According to PBEsol, substitutional iodine on the selenium site (I$_{Se}$) (next to 3 Sn) in a sheet of TiSn$_2$Se$_6$ (1 in 18) has a density of states within about 0.4 eV of the Fermi energy of 0.220 states/eV per atom.

According to PBE+D3, TeSe3 (Im-3m) has a density of states within about 0.4 eV of the Fermi energy of 0.524 states/eV per atom.

According to r2SCAN, orthorhombic VWN$_2$ (Imm2) has a density of states within about 0.4 eV of the Fermi energy of 0.472 states/eV per atom.

At the WC level, Ti2TaCo9 (P4/mmm) shows a density of states within about 0.4 eV of the Fermi energy of 1.229 states/eV per atom.

According to PBE, monoclinic ordered Hf$_{0.5}$Ti$_{0.5}$Si$_2$ (Pm) has a density of states within about 0.4 eV of the Fermi energy of 0.269 states/eV per atom.

According to LDA, substitutional carbon on the boron site (C$_{B}$) in hexagonal GdCo$_3$B$_2$ (P6/mmm) (1 in 12) has a density of states within about 0.4 eV of the Fermi energy of 0.521 states/eV per atom, a spin polarisation near the Fermi level of 3.69 %, a total spin magnetic moment of the cell of 41.65 Bohr magnetons and a largest single-site spin moment (m$_{max}$) of 6.875 Bohr magnetons.

At the PW91 level, substitutional tungsten on the zirconium site (W$_{Zr}$) in tetragonal HfZr$_2$TiN$_4$ (P4/mmm) (25% W) shows a density of states within about 0.4 eV of the Fermi energy of 0.391 states/eV per atom.

According to PBEsol, Ti4Si3Ge (P2/m) has a density of states within about 0.4 eV of the Fermi energy of 0.581 states/eV per atom.

At the PBEsol level, substitutional phosphorus on the carbon site (P$_{C}$) (next to 4 Mo and 2 W) in orthorhombic ordered W$_{0.5}$Mo$_{0.5}$C (Pmm2) (12.5% P) shows a density of states within about 0.4 eV of the Fermi energy of 0.190 states/eV per atom.

According to LDA, a neutral Zr vacancy in ZrP (Fm-3m) (32-atom cell) has a density of states within about 0.4 eV of the Fermi energy of 0.448 states/eV per atom.

At the PBEsol level, tetragonal Mn$_2$CoNiAl$_2$Si$_2$ (P-4m2) shows a density of states within about 0.4 eV of the Fermi energy of 0.473 states/eV per atom.

At the PBE level, substitutional indium on the gallium site (In$_{Ga}$) (14-fold site) in rhombohedral Li$_2$RhPtGa$_4$ (R-3m) (under +2% of biaxial strain in the (0001) plane ({111} on the underlying cubic axes), 1 in 16) shows a density of states within about 0.4 eV of the Fermi energy of 0.333 states/eV per atom.